Computed values

With r2SCAN+rVV10, we obtain for the Mn adatom on single-layer 1T-HfS2 (remark: this method missed its lab check on metal adatoms; may depend on the cell and k-mesh) an Ead, free-atom reference (negative for exothermic adsorption) of -2.396 eV.
With r2SCAN-D4//ωB97X-D3(BJ), we obtain for the gas-phase dissociative electron attachment e⁻ + TiCl3(OPh) → TiCl2(OPh) + Cl⁻ (remark: not checked against measurements) a thermodynamic threshold energy at 0 K of 0.69 eV.
With transition-state theory on r2SCAN+rVV10, we obtain for the reaction N-H* + SiH3(NSi2H6) → N-SiH3* + disilazane (first ligand exchange) on β-Si3N4(0001) bearing 6.0 NH2 groups and 6.0 NH groups per nm² (cell cross-section 1.50 nm² parallel to the surface) (remark: this method missed its lab check on barriers; a higher saddle may lie on the way; a lower path may exist) a log10 r (r in s⁻¹ per free site), from the gas phase at 1 Torr and 100 °C of -7.7, a log10 r (r in s⁻¹ per free site), from the gas phase at 1 Torr and 200 °C of -6.2, a log10 r (r in s⁻¹ per free site), from the gas phase at 1 Torr and 300 °C of -5.2, a log10 r (r in s⁻¹ per free site), from the gas phase at 1 Torr and 400 °C of -4.5, a log k (base 10, s⁻¹) referenced to the adsorbed state, T = 100 °C of -1.3 and a log k (base 10, s⁻¹) referenced to the adsorbed state, T = 200 °C of 1.4.
With r2SCAN+rVV10, we obtain for the band of the bend of SiH bonded to Ge and two Si (mixed with the bend of SiH bonded to two Ge and Si; 2 modes per cell) on H-terminated Si0.5Ge0.5(100)-(2×1) (one H per dimer atom) (cell covering 1.2 square nanometres) (remark: one random arrangement of the alloy) a band composition (share of the assigned motion) of 63 %.
With ωB97M-V/SMD//B3LYP-D4, we obtain for the cleavage of the Si–O bond of the borosilicate glass model cluster Si(OH)3-OB(OH)3⁻ by aqueous HF (extra explicit waters: 3, etchant: 1 M, mechanism: associative) (remark: this method missed its lab check) a ΔE_elec of the reactant complex vs. separated reactants of -72.5 kJ/mol, an electronic energy change from the isolated reactants to the first TS (silicon–fluorine bond formation and hydrogen transfer) of -7.2 kJ/mol, a ΔEel(separated reactants → intermediate adduct) of -66.1 kJ/mol, a TS2 electronic energy (Si-O bond breaks, vs. free reactants) of -57.5 kJ/mol and an electronic energy ΔE of the product complex referenced to the free reactants of -69.5 kJ/mol.
With r2SCAN-D4/SMD//B3LYP-D4, we obtain for the aqueous cleavage of the Si-O bond of Si(OSiH3)2(OH)-OH (a cluster model of SiO2) by HF2⁻ (3 further explicit waters, etchant at 1 mol/L, associative path) (remark: this method missed its lab check; the change with temperature is unreliable) a log10 of the pseudo-first-order Eyring rate constant per bond in s⁻¹ at 80 °C and 1 mol/L etchant of 4.5.
With hybrid DFT (HSE06), we obtain for wurtzite-type Al0.67Sc0.33N with yttrium substituted on 8.33% of the cation sites (cell and ions relaxed to zero stress, single Al28Sc16Y4N48 SQS cell) (remark: not checked against measurements) a cell length a of 3.328 Å and a lattice parameter c of 5.022 Å.
Calculations on a Zn atom (bonded to 5 O at 1.90 to 2.48 Å) in amorphous InGaZnO4 of low density (5.53 g/cm³) (defect-free, quenched sample 2) with HSE06 on r2SCAN geometries (remark: such values missed their lab check; a learned potential made the glass) yield a ⁶⁷Zn C_Q of 34.1 MHz.
Calculations on a defect pair of C on the O site and H at an interstitial site in α-Al2O3 [R-3c, rhombohedral] (q = -1) with DFT (r2SCAN) yield a QTAIM charge of a single O atom 2.6 Å away from the defect centre of -1.68 e, a q_Bader(O) averaged over 2 atoms 2.7 Å from the defect center of -1.68 e, a q_Bader(Al) averaged over 2 atoms 2.9 Å from the defect center of 2.51 e, a QTAIM charge of a single O atom 2.9 Å away from the defect centre of -1.68 e and a QTAIM charge of a single O atom 3.0 Å away from the defect centre of -1.68 e.
With r2SCAN-D4//ωB97X-D3(BJ), we obtain for the gas-phase dissociation WOCl4(NHMe2) → WOCl3(NHMe2) + Cl (remark: not checked against measurements) a bond dissociation energy at 0 K of 2.57 eV.
With HSE06 ΔSCF on r2SCAN geometries, we obtain for As on N's site next to As on N's site in wurtzite GaN [P63mc] (charge 0, atom: Ga with 2 N at 1.91 Å and 2 As at 2.25 to 2.26 Å, 2.3 Å from the defect) (remark: such values missed their lab check, which had only other elements) a Ga 2p core-level shift relative to the perfect crystal of -0.33 eV.
Calculations on the gas-phase dissociative electron attachment e⁻ + Se(OEt) → Se + OEt⁻ with ωB97M-V//ωB97X-D3(BJ) (remark: not checked against measurements) yield a thermodynamic threshold energy at 0 K of 0.79 eV.
Calculations on the Al-decorated Σ9 (221)[1-10] symmetric tilt grain boundary in fcc Cu (substituted for Cu, areal solute concentration 1.3 atoms/nm²) with DFT (r2SCAN) (remark: the solute's site lies off the boundary plane) yield a minimum Al-Cu distance of 2.50 Å, a Bader charge qB of the Al impurity of 1.69 e and a grain boundary expansion relative to the clean boundary, measured along the boundary normal of 0.02 Å.
With scalar-relativistic r2SCAN, we obtain for the isolated neutral Mn–Ir diatomic system (unrestricted formalism, lowest electronic state obtained) a spin-squared expectation value ⟨S²⟩ at 0.7 Å of 6.03, a spin-squared expectation value ⟨S²⟩ at 0.8 Å of 6.03, a spin-squared expectation value ⟨S²⟩ at 0.9 Å of 6.04, a spin-squared expectation value ⟨S²⟩ at 1 Å of 6.05, a spin-squared expectation value ⟨S²⟩ at 1.1 Å of 6.06 and a spin-squared expectation value ⟨S²⟩ at 1.2 Å of 2.00.
Calculations on the reaction SiH2Cl2(g) → SiHCl2* + H* (dissociative adsorption) at two neighbouring atoms of a step's edge (bare Si and bare Si) on otherwise H-covered 4H-SiC(000-1) with bilayer steps (2.62 nm² cell) with rev-vdW-DF2//r2SCAN+rVV10 (remark: not checked against measurements; a structure isn't fully relaxed; its electronic state is in doubt) yield a reaction energy relative to the separated reactants of -3.11 eV.
With RPBE//rev-vdW-DF2, we obtain for AlH(CH3)2Br_ad → Al(CH3)2Br_ad + H_ad on Al-terminated γ-TiAl (110) (remark: this method puts whole depositions too far uphill; a bond is so stretched that an adsorbate may be little more than its pieces) a reaction energy relative to isolated adsorbed species, without coadsorbate interactions of -0.56 eV.
With scalar-relativistic r2SCAN, we obtain for the isolated neutral Ar–Ba diatomic system (lowest electronic state found, relative to the separated-atom limit) (remark: not checked against measurements) an interaction energy at a separation of 3.25 Å of 0.167 eV, an interaction energy at a separation of 3.5 Å of 0.122 eV, an interaction energy at a separation of 3.75 Å of 0.094 eV and an interaction energy at a separation of 4 Å of 0.066 eV.
With r2SCAN+rVV10, we obtain for the coherent Rh/MgO(100) film-substrate system, with Rh strained to the bare substrate (1 ML) a work function (WF) of 4.81 eV, a d_min between first-ML atoms and substrate O of 2.24 Å, an average Bader charge of the first-layer atoms of -0.13 e, a magnitude of the Hirshfeld spin moment per top-layer atom of 1.42 μB and a surface-layer d-band centre with respect to the Fermi level of -1.13 eV.
With DFT (r2SCAN), we obtain for Al occupying Cu sites at the (211) twin boundary of θ-CuAl2 (substituting on the most compressed Cu site, one antisite atom per 0.74 nm²) (remark: not checked against measurements) an energy of the segregated solute minus that of the solute on a substitutional site in bulk CuAl2 of 0.08 eV.
With CCSD(T)//ωB97X-D3(BJ), we obtain for gaseous FeCl2(CO) (name: carbonyldichloroiron) (remark: not checked against measurements) an IE_v of 9.59 eV and an IE_ad of 9.38 eV.
With rev-vdW-DF2, we obtain for the reaction Ru(acac)2(CO)2* → Ru(acac)2(CO)* + CO* on Ru(0001) (acac: acetylacetonate) (remark: this method puts whole depositions too far uphill) a reaction energy relative to isolated adsorbed species, without coadsorbate interactions of -1.41 eV.
Calculations on a free-standing (100) film of 6 cation layers cut from non-polar orthorhombic (Pbcn) Hf0.5Zr0.5O2 (indexed on a 4.9 × 5.7 × 5.2 Å cell, Hf and Zr in alternate planes, at +3% biaxial strain, bare) with LDA on r2SCAN+rVV10 geometries (remark: not checked against measurements) yield a surface energy (mean of both faces, relative to the equally strained crystal) of 1.78 J m⁻², an energy above the unstrained bulk P21/c phase of 827.9 meV per cation, an E_rel of the parent bulk at equal strain (ref. unstrained bulk m-phase, P21/c) of 246.2 meV per cation and a magnitude of the vacuum-level step across the film of 0.00 eV.
Calculations on gaseous HfH2Cl (name: chlorodihydridohafnium) with ωB97M-V//ωB97X-D3(BJ) (remark: not checked against measurements; spin-contaminated) yield an AEA of 0.78 eV and a vertical detachment energy of the anion of 1.12 eV.
With hybrid DFT (HSE06), we obtain for Te at a substitutional site in c-Si (charge +1, spin 1/2, about Td symmetry, nucleus: Te with 4 Si at 2.64 to 2.65 Å, part of the defect, 2.64 Å from the atom with the most spin) (remark: probably depends on the cell's size; sensitive to the k-mesh; the isotropic part lacks core polarization; in a test radical the isotropic part was over 25% off the all-electron value) an isotropic ¹²⁵Te hyperfine coupling a of -3645 MHz and an axial ¹²⁵Te hyperfine coupling b (A∥ = a + 2b) of 0.00 MHz.